DFT results

crystal; symmetry; theory; enthalpy of formation [eV per atom]
rhombohedral EuCaO2; R-3m; r2SCAN; -3.1